1. T2-V$_5$B$_2$Si: PW91 electronic density of states near the Fermi level (within about 0.4 eV) 0.462 states/eV per atom
2. MoSi2-type Hf2Cu in I4/mmm, neutral Hf-on-Cu antisite, under -1% of biaxial strain in the (001) plane, 27-atom cell: DFT-r2SCAN electronic density of states near the Fermi level (within about 0.4 eV) 0.726 states/eV per atom